DFT results

Formula	Symmetry	Method	g(E_F) [per eV per atom]
ScTa2Ru5B2	Cmmm	DFT-r2SCAN	0.35
Lu8CoIn3	P63mc	DFT-r2SCAN	0.14
Y2AuIn8	P4/mmm	DFT-r2SCAN	0.38
Ag5Au4In	C2/m	DFT-r2SCAN	0.25
Ca2Ir3PtGe4	P-4m2	DFT-r2SCAN	0.54
MnPd5Zn2	I4/mmm	DFT-r2SCAN	0.20
LaOs2Al2B	P4/mmm	DFT-r2SCAN	0.31
In3Ga3Sn8	Immm	DFT-r2SCAN	0.49